Computed values

| formula | symmetry | case | method | remark | result |
|---|---|---|---|---|---|
| BaAu2P4 | Fddd, No. 70 | - | r²SCAN-L | doubtful: it includes the strain energy of another functional's geometry | energy of formation -0.55 eV per atom |
| La2NiAu3Ge4 | P-4m2, No. 115 | point defect V_Ge^0 (site 2 of 3), vs. pure elements, 30 atoms/cell | r²SCAN+SOC | doubtful: it includes the strain energy of another functional's geometry | defect formation energy 0.32 eV |
| IrCo2Ni | - | (11-20) film, about 8 Å thick | HISS | doubtful: the run may have ended in a false, metastable or unconverged electronic or spin state | net moment 1.37 μB per atom |
| hcp metallic silver | P6_3/mmc, No. 194 | - | TM | - | density of states within about 0.4 eV of the Fermi level 0.290 states/eV per atom |
| Hf2Zn3In | Fmmm, No. 69 | point defect V_Zn^0 (next to 6 Hf, 1 In and 4 Zn), vs. pure elements, 36 atoms/cell | PET-OMAD-S (machine-learned potential) | - | defect formation energy 1.59 eV |
| Nb3WMo2 | Cmmm, No. 65 | - | HSE06 | doubtful: it includes the strain energy of another functional's geometry | energy of formation -0.09 eV per atom |
| Sr2Pt4CuAl3 | P-4m2, No. 115 | point defect Ga_Al (4-fold site), site fraction 1/12 | HSE06 | - | substitution energy 0.19 eV |
| Cd5HgSe3Te3 | P3m1 | P substituting for Se (site 1 of 3), 1 in 9 | MS-PBEl | doubtful: it includes the strain energy of another functional's geometry | substitution energy 1.91 eV |
| WAlO4 | C2/m, No. 12 | point defect P_O (site 1 of 3), P doping level: 4.17% | r2SCAN | - | net spin moment of the cell 1 μB; largest spin moment on one atom 0.283 μB |
| Sc2MnNi2 | C2/m, No. 12 | point defect Mn_Sc^0, vs. pure elements, 30 atoms/cell | BEEF-vdW | doubtful: it includes the strain energy of another functional's geometry | defect formation energy 1.07 eV |
| MgZr2 | C2/m, No. 12 | - | HSE06 | - | density of states within about 0.4 eV of the Fermi level 0.481 states/eV per atom |
| Cu2CdGeSeTe3 | Cm, No. 8 | (010)-oriented surface, 8.5 Å thick film | PBEsol | - | ionization potential 4.98 eV |